{"compound": "La1.75Gd0.25O3", "space_group": "P-3m1", "system": "random alloy", "method": "DFT (r2SCAN)", "mean sizes of spin moments in atomic spheres (Gd) [μB]": 6.85}
{"compound": "(VxFe1−x)2O3 (x = 0.25)", "space_group": "R-3c", "system": "randomly substituted solid solution", "method": "r2SCAN+U", "mean sizes of spin moments in atomic spheres (Fe) [μB]": 3.88, "mean sizes of spin moments in atomic spheres (V) [μB]": 1.40, "mean sizes of spin moments in atomic spheres (O) [μB]": 0.07}
{"compound": "SrVxNb1−xO3 (x = 0.5)", "space_group": "Pm-3m", "system": "randomly substituted solid solution", "method": "r2SCAN+U", "mean sizes of spin moments in atomic spheres (V) [μB]": 1.45}
{"compound": "CaMoxMn1−xO3 (x = 0.75)", "space_group": "Pnma", "system": "randomly substituted solid solution", "method": "r2SCAN+U", "mean sizes of spin moments in atomic spheres (Mo) [μB]": 0.72, "mean sizes of spin moments in atomic spheres (Mn) [μB]": 3.64}